Simulation summary

Zr4CoGa12 (space group Im-3m)
functional: DFT-r2SCAN
wavelength (dip in reflectance): 400 nm
reflectance (dip in reflectance): 50 %

orthorhombic TaIrPd (space group Cmcm, no. 63)
functional: DFT-r2SCAN
wavelength (dip in reflectance): 440 nm
reflectance (dip in reflectance): 51 %

tetragonal Mg4Ru (space group I4/m, no. 87)
functional: DFT-r2SCAN
wavelength (dip in reflectance): 570 nm
reflectance (dip in reflectance): 46 %

monoclinic La6O5N (space group C2/m, no. 12)
functional: DFT-r2SCAN
wavelength (dip in reflectance): 430 nm
reflectance (dip in reflectance): 6 %

tetragonal LaTiPt2Zn (space group I-4m2, no. 119)
functional: DFT-r2SCAN
wavelength (dip in reflectance): 420 nm
reflectance (dip in reflectance): 42 %

monoclinic La4RuSn2 (space group C2/m, no. 12)
functional: DFT-r2SCAN
wavelength (dip in reflectance): 570 nm
reflectance (dip in reflectance): 48 %

rhombohedral HfZrCN (space group R3m, no. 160)
functional: DFT-r2SCAN
wavelength (dip in reflectance): 500 nm
reflectance (dip in reflectance): 16 %

monoclinic Ca2IrSn2 (space group C2/m, no. 12)
functional: DFT-r2SCAN
wavelength (dip in reflectance): 540 nm
reflectance (dip in reflectance): 42 %